Computed values

compound	symmetry	system	method	result
PdTeSe	P21/m	(010) surface, 9.8 Å film	hybrid DFT (HSE06)	E_vac − E_F 4.78 eV
α-Zn₃V₂O₈	-	Cu-on-vanadium substitution, substituted fraction x = 1/4	r²SCAN50	total magnetic moment per cell 4 Bohr magnetons; largest atomic spin magnetic moment 0.931 Bohr magnetons
RuAl₅	I4/mcm	Pd-on-Ru substitution, substituted fraction x = 1/8	MVS	mean density of states in a window of roughly ±0.4 eV centred on E_F 0.355 states/eV per atom
HfTi2Ge2	P4/mbm	(100) surface, 10.4 Å film	DFT (r2SCAN)	mean nearest-neighbor separation 2.630 Å; geometric slab thickness excluding atomic radii 8.982 Å; minimum distance between any two atoms 2.564 Å